{"compound": "amorphous As45Ge18Te37", "method": "r2SCAN meta-GGA", "remark": "a learned potential made the glass", "static dielectric constant": 19.7}
{"compound": "amorphous Ge32Se60Te8", "method": "r2SCAN with HSE06's shift", "remark": "a learned potential made the glass", "refractive index at 1550 nm": 2.579}
{"compound": "amorphous silicon boron lanthanum oxynitride (B/(Si+B+La) = 0.27, La/(Si+B+La) = 0.06, N/(N+O) = 0.49)", "method": "r2SCAN meta-GGA", "remark": "a learned potential made the glass", "static dielectric constant": 6.53}
{"compound": "amorphous Si0.53Ca0.27Ti0.2O1.73", "method": "r2SCAN with HSE06's shift", "remark": "a learned potential made the glass", "computed Tauc gap [eV]": 4.72, "refractive index at 633 nm": 1.725}